DFT results

When LiAgCuBr4 (space group Imma, #74) is calculated with r²SCAN+rVV10, the formation energy from the elements is -0.8 eV/atom. We ran r²SCAN on Pd5Bi2Sb2 (space group C2/m, #12) and found that its formation energy from the elements is -0.2 eV/atom. We ran r²SCAN on CaRhN (space group P42/mmc, #131) and found that its formation energy from the elements is -0.7 eV/atom. When Heusler Au2ZrIn (space group Fm-3m, #225) is calculated with r²SCAN, the formation energy from the elements is -0.5 eV/atom.